Simulation summary

Formula & Case & Theory & Remark & G(TS2) − G(separated reactants) for H transfer at 25 °C [kJ/mol] & Gibbs free energy change at 25 °C from the isolated reactants to the third transition state (transfer of hydrogen) [kJ/mol] & G(TS4) − G(separated reactants) for Si-O cleavage at 25 °C [kJ/mol] \\
\hline
water-induced Si–O bond scission in aqueous Si(OSiH3)2(OCH3)-OSiH3 (a molecular model of SiO2) & associative mechanism, in pure water, 3 extra water molecules treated explicitly & r2SCAN-D4/SMD//B3LYP-D4 & this method missed its lab check; in ωB97M-V/SMD it lies below a neighboring minimum, so is no barrier from that side & 70.1 & 66.6 & 70.2 \\